DFT results

[HSE06] LaCuOS (P4/nmm), on the lattice of LaCuOSe: calculated smallest direct gap = 2.725 eV, hole mass (harmonic mean over directions) = 0.854 m_e; vs observed: unstrained LaCuOS (ZrCuSiAs type, P4/nmm): band gap 3.1 eV (direct)
[WC] hexagonal MoNiSb2 (P6_3/mmc, #194): density of states within about 0.2 eV of the Fermi level = 0.481 states/eV per atom
[SevenNet-0 (machine-learned potential)] YRh2GaGe (P4/nmm): formation energy = -0.90 eV per atom
[r2SCAN] Ta7Fe6 (R-3m): magnetic moment = 0.72 μB per atom
[SCAN0] NaClF (I4/mmm), +1.6% biaxial strain in the (110) plane, other dimensions held: calculated smallest direct gap = 4.792 eV
[HSEsol] rhombohedral Mg7S5Se2 (R-3m, #166), -2.4% biaxial strain in the (0001) plane: calculated smallest direct gap = 3.779 eV
[HSE06] trigonal STe2Zn3 (P3m1, #156), +1% uniaxial strain along [1-100]: volume = 26.0 Å³ per atom
[r2SCAN] monoclinic As4C2ClFLa2 (Pm, #6): volume = 25.1 Å³ per atom
[mBJ] tetragonal Ca2Cu2O2S2Zn (I4/mmm, #139): electron effective mass = 0.36 electron masses
[r2SCAN+rVV10] tetragonal Ca3Mo2O7 (I4/mmm, #139) (remark: doubtful: it includes the strain energy of another functional's geometry): formation energy = -2.70 eV per atom
[r2SCAN-L] rhombohedral Ag3Ir2Ti3 (R-3m, #166): calculated band gap = 0.00 eV
[SevenNet-l3i5 (machine-learned potential)] tetragonal Ag3Ni2 (I4/mmm, #139): formation energy = 0.11 eV per atom
[PBEsol] orthorhombic Ir5Pd (Cmmm, #65): volume = 14.1 Å³ per atom
[rSCAN] NaCl-type mercury(II) selenide: density of states within about 0.2 eV of the Fermi level = 0.485 states/eV per atom, mean Fermi velocity = 5.912 10⁵ m/s
[MS-PBEl] monoclinic Ge7Si5 (Pm, #6): formation energy = 0.02 eV per atom
[SevenNet-l3i5 (machine-learned potential)] ullmannite-type BiIrSe, +0.8% uniaxial strain along [111]: energy relative to the unstrained cell = 0.431 meV/atom, uniaxial stress, positive in tension = 0.800 GPa